Calculated properties

DFT (r2SCAN) run on CaHgPb in P6₃mc, #186 finished: net magnetic moment = 0.00 μB per atom
r²SCAN+U run on V₂ReBr₈ in C2/m, #12 finished: net magnetic moment = 0.00 μB per atom
DFT-PBE run on NaCuZrSe3 in Cmcm finished: net magnetic moment = 0.00 μB per atom
DFT (r2SCAN) run on Cs2Cu3HfF12 in R-3m (remark: the magnetic order is undecided) finished: net magnetic moment = 0.06 μB per atom
DFT-PBE run on 3R-tantalum carbosulfide in R3̄m, #166 finished: net magnetic moment = 0.00 μB per atom
r²SCAN+U run on KFeCrO₄ in Cc, #9 finished: net magnetic moment = 0.43 μB per atom
r²SCAN+U run on Li₇Ni₂Cl₁₁ in C2/m, #12 (remark: the magnetic order is undecided) finished: net magnetic moment = 0.20 μB per atom
r²SCAN+rVV10 run on Sr₂Hf₂Te₅Se in Pmc2₁, #26 finished: net magnetic moment = 0.00 μB per atom
rev-vdW-DF2 run on Tl₂TaNb₂S₆ in R32, #155 finished: net magnetic moment = 0.00 μB per atom
DFT (r2SCAN) run on Pd3PbSbS2 in R-3m finished: net magnetic moment = 0.00 μB per atom
DFT-PBE run on Sr₃Mn₂O₇ in I4/mmm, #139 finished: net magnetic moment = 0.00 μB per atom
DFT-PBE run on ScTa2B2O in Cmmm finished: net magnetic moment = 0.00 μB per atom